DFT results

1. boron in the (001) face of silicon at +3 percent strain with the arsenic chemical potential set to Δμ = −0.34 eV: r2SCAN clearing chemical potential -0.896 eV, mean surface stress 2.00 N/m, distance in μ from phase coexistence 0.49 eV, ΔE (segregation) -0.186 eV